Crystal & Symmetry & Case & Method & Remark & Result \\
\hline
Rb$_{2}$InAsBr$_{6}$ & R$\bar{3}$, #148 & - & PBE0 & - & calculated E$_{g}$ (direct) 1.767 eV \\
InCu$_{2}$Gd$_{2}$ & P4/mbm & - & r²SCAN & - & frequency of the lowest Γ-point optical mode (negative values denote imaginary frequencies) 70.86 cm⁻¹ \\
BaLi$_{2}$AsP & I4mm & - & PET-MAD-S 1.6 (machine-learned potential) & - & frequency of the lowest Γ-point optical mode (negative values denote imaginary frequencies) 102.0 cm⁻¹ \\
TiSTe & I2$_{1}$2$_{1}$2$_{1}$ & - & r²SCAN & - & directionally averaged hole effective mass (harmonic mean) 0.618 m0 \\
SnPt3S8 & C2/m & +2.4% biaxial strain in the (100) plane & HSE06 & - & calculated E$_{g}$ (direct) 1.623 eV \\
C2I4O2Pt2 & C2/c & at 4 GPa & DD-r2SCANH & - & calculated E$_{g}$ (direct) 2.472 eV \\
CoPdO3 & R3 & R3 order with 62% unlike pairs & PBEsol & - & energy relative to the ordered R-3 structure 29.80 meV per atom \\
CsRbLi4As2 & Pmm2 & - & HSE06 & - & calculated E$_{g}$ (direct) 1.365 eV \\
CoYSm & Immm & - & PBEsol & doubtful & crystallographic density D$_{x}$ 6.767 g/cm³; average nearest-neighbor distance 2.604 Å; cell length a 3.674 Å; b lattice parameter 6.822 Å; lattice parameter c 11.68 Å; average distance from the Sm site to its 2 nearest neighbors 2.709 Å \\
Pd$_{4}$ZrV$_{2}$Ge$_{2}$Si$_{2}$ & Immm & - & PET-OMat-S (machine-learned potential) & - & V/N 15.6 Å3/atom \\
BaSb & P-62m & - & PBEsol & - & Voigt–Reuss–Hill shear modulus 14.41 GPa; Young's modulus (Voigt–Reuss–Hill average) 37.48 GPa; C$_{11}$ 48.57 GPa; C$_{12}$ 27.37 GPa; C$_{13}$ 21.61 GPa; C$_{33}$ 44.19 GPa \\
CuScP$_{2}$Se$_{6}$ & P-31c & - & LDA & doubtful: it includes the strain energy of another functional's geometry & enthalpy of formation -0.47 eV/atom \\
AgLiB$_{2}$S$_{4}$ & I-4 & +2.25% shear strain between [110] and [001] & HSE06 & doubtful & directionally averaged hole effective mass (harmonic mean) 1.026 m0 \\
Sc$_{4}$Sr$_{3}$O$_{9}$ & R3 & - & MACE-MPA-0 (machine-learned potential) & - & Voigt–Reuss–Hill shear modulus 63.46 GPa; Young's modulus (Voigt–Reuss–Hill average) 162.7 GPa; C$_{11}$ 232.6 GPa; C$_{12}$ 95.31 GPa; C$_{13}$ 49.62 GPa; C$_{33}$ 264.3 GPa \\
sodium tetraselenophosphate & Pmn2$_{1}$ & - & MS0 & doubtful & directionally averaged hole effective mass (harmonic mean) 2.227 m0 \\
TiAlN2 & R-3m & - & optPBE-vdW & - & calculated band-gap energy 0.00 eV \\
NbTaAl$_{2}$O$_{8}$ & Pnc2 & at 12 GPa & PBEsol & doubtful & conduction-band effective mass 0.93 m0 \\
CuPdTi$_{4}$ & I422 & - & PBEsol & - & V/N 15.6 Å3/atom \\
Fe2PtAl3 & P4/mmm & -1% uniaxial strain along [100] & r2SCAN+rVV10 & - & electronic DOS in a window of about ±0.2 eV centered on the Fermi energy 0.550 states/eV per atom; DOS spin polarization near E$_{F}$ -50.42 %; largest on-site spin moment 0.322 μB \\
BiLuSi$_{2}$O$_{7}$ & C2 & - & B3PW91 & - & strong-absorption edge at α = 10 × 10⁴ cm⁻¹ 6.123 eV; 589 nm reflectivity 8.895 %; refractive index n (λ = 589 nm) 1.850; optical constant k at λ = 589 nm 0.000; refractive index n (λ = 193 nm) 2.393; optical constant k at λ = 193 nm 0.394 \\
Pt$_{2}$Sn$_{3}$Se$_{10}$ & P-3m1 & on the lattice of Sn3Pt2S10 & HSE06+D3(BJ) & - & electronic DOS in a window of about ±0.4 eV centered on the Fermi energy 0.061 states/eV per atom \\
ZrYNO$_{2}$ & I2$_{1}$2$_{1}$2$_{1}$ & at 8 GPa & HSE06 & - & calculated band-gap energy 3.51 eV \\
In$_{2}$PAs & P-4m2 & - & CHGNet 0.3.0 (machine-learned potential) & - & V/N 28.0 Å3/atom \\
Mn8FeCoZn2 & I4/mmm & - & PBEsol & not the ground state; doubtful & electronic DOS in a window of about ±0.4 eV centered on the Fermi energy 1.173 states/eV per atom; DOS spin polarization near E$_{F}$ -6.48 %; Voigt–Reuss–Hill shear modulus 111.6 GPa; Young's modulus (Voigt–Reuss–Hill average) 275.3 GPa; C$_{11}$ 244.7 GPa; C$_{12}$ 140.3 GPa \\